Simulation summary

[r2SCAN+rVV10] Y/Ta co-substituted Pca2₁ Hf0.5Zr0.5O2 (Y on 6.25% of cation sites, Ta on 6.25% of cation sites), uniform cation-plane-crossing switching path through Pbcm (oxygen crosses), (001) film, ε_biax = +2%, one quasirandom Hf14Zr14Y2Ta2O64 cell (remark: not checked against measurements): ferroelectric switching barrier = 152.5 meV per formula unit, relative energy of the reversed state (initial state = 0, dopants not redistributed) = 0.3 meV per formula unit, c-axis spontaneous polarization, half the polarization change on switching = 70.9 μC cm⁻²
[DFT-r2SCAN] wurtzite AlN with B on 4.17% of the cation sites and Y on 4.17% of the cation sites, stress-free, one quasi-random Al44B2Y2N48 cell, uniform polarization reversal through the layered hexagonal structure (remark: not checked against measurements): ferroelectric switching barrier = 270.4 meV per formula unit, relative energy of the reversed state (initial state = 0, dopants not redistributed) = -7.7 meV per formula unit